Simulation summary

tetragonal magnesium fluoride, neutral vacancy on the F sublattice, Mg-rich chemical potentials, 24 atoms per supercell, biaxial ε∥ = -2.4% in (001) by PBE+D3 (remark: doubtful: it includes the strain energy of another functional's geometry) -> defect formation enthalpy ΔHf 1.9 eV
α-cristobalite silica (No. 92), neutral vacancy on the O sublattice, 24-atom cell, Si-rich growth conditions by r²SCAN (remark: doubtful: it includes the strain energy of another functional's geometry) -> defect formation enthalpy ΔHf 1.1 eV
HfB2 (P-3m1), neutral N interstitial, 54-atom cell, B-rich by GGA-PBE (remark: doubtful: it includes the strain energy of another functional's geometry) -> defect formation enthalpy ΔHf 3.8 eV
orthorhombic LiCaN (No. 62), neutral Ca on the Li site, 24-atom host supercell, chemical potentials taken from the elemental phases by r²SCAN -> defect formation enthalpy ΔHf 2.1 eV
TiMoCoAl5 (P4/mmm), neutral Ti vacancy, 32-atom cell, from the pure elements by PET-OMat-S (machine-learned potential) -> defect formation enthalpy ΔHf 2.5 eV
SiGe (C2/c), neutral Ge-on-Si antisite, 32-atom cell, Ge-rich by r²SCAN -> defect formation enthalpy ΔHf 0.4 eV
Bi₃Sb₃Se₄Te₅, neutral Se on the Te site (site 5 of 5) in a sheet, 30-atom host supercell, chemical potentials taken from the elemental phases by optB86b-vdW (remark: doubtful: it includes the strain energy of another functional's geometry) -> defect formation enthalpy ΔHf -0.3 eV
tetragonal TiWAl₆ (No. 123), neutral vacancy on the Ti sublattice, 32-atom host supercell, chemical potentials taken from the elemental phases by GGA-PBE -> defect formation enthalpy ΔHf 2.7 eV
inverse Heusler Mn₂RuSi (No. 216), neutral vacancy on the Mn sublattice (next to 4 Mn and 4 Ru), 32-atom host supercell, chemical potentials taken from the elemental phases by GGA-PBE (remark: doubtful: the cells may be in different spin or electronic states, so their differences needn't come from the stated change) -> defect formation enthalpy ΔHf 2.3 eV
2H delafossite copper gallium oxide, neutral vacancy on the Ga sublattice, 32-atom host supercell, chemical potentials taken from the elemental phases by SevenNet-l3i5 (machine-learned potential) -> defect formation enthalpy ΔHf 6.2 eV
tetragonal Al₂Cd (No. 139), neutral vacancy on the Cd sublattice, 27-atom cell, Cd-rich growth conditions by r²SCAN (remark: doubtful: it includes the strain energy of another functional's geometry) -> defect formation enthalpy ΔHf 0.5 eV
BiSb₃S₃Te₃, neutral vacancy on the S sublattice (next to 1 Bi and 2 Sb) in a sheet, 20-atom host supercell, chemical potentials taken from the elemental phases by PET-OMat-S+D3(BJ) (machine-learned potential) -> defect formation enthalpy ΔHf 1.3 eV